DFT results

tetragonal LaCuAuGe2 (space group I-4m2); r2SCAN+rVV10; DOS within ~0.2 eV of EF: 0.254 states/eV per atom
Ga3Al4P7 (space group R3m), on the lattice of Ga3Al4As7; HSE06; computed minimum direct band gap: 2.220 eV
tetragonal ordered HgS0.6Te0.4 (space group I-4m2); MACE-MPA-0 (machine-learned potential); Hill shear modulus: 13.30 GPa; Young's modulus E in the Hill approximation: 35.90 GPa; stiffness matrix element C11: 65.96 GPa; stiffness matrix element C12: 22.29 GPa; stiffness matrix element C13: 35.01 GPa; stiffness matrix element C33: 43.47 GPa
AlLaPtAu (space group R3m); HSE06 (remark: doubtful: it includes the strain energy of another functional's geometry); enthalpy of formation: -1.00 eV/atom